| compound | system | functional | remark | log10 of the uptake rate on Ru(0001) over that on SiO2 (150 °C) | log10 of the uptake rate on Ru(0001) over that on SiO2 (250 °C) |
|---|---|---|---|---|---|
| bare ruthenium(0001) versus amorphous SiO2, OH coverage 4.1 nm⁻² | initial uptake of bis(cyclopentadienyl)ruthenium after the inhibitor butylphosphonic acid (100 Pa; a full layer wherever it stays), precursor at 10 Pa | transition-state theory on r²SCAN+rVV10 (no better than guessing on published processes) | this method missed its lab check on sticking probabilities; first steps on ideal surfaces, not a film's selectivity; one patch of a glass that a learned potential made; the slab has a lower form; this approach missed its lab check on selectivity; uptake on Ru(0001) is rough | -30.8 | -24.8 |